Simulation summary

- 2H-MoS2 [P63/mmc], P on S's site next to interstitial H, 2H polytype, at the measured lattice, charge 0, atom: Mo with 1 P at 2.37 Å and 5 S at 2.40 to 2.42 Å, 2.4 Å from the defect: r2SCAN ΔSCF (remark: such values missed their lab check, which had only other elements) Mo 3d binding energy shift with respect to the pristine bulk -0.21 eV, initial-state Mo 3d binding-energy shift with respect to the pristine crystal -0.23 eV, final-state term of the Mo 3d CLS (referenced to the defect-free bulk) 0.02 eV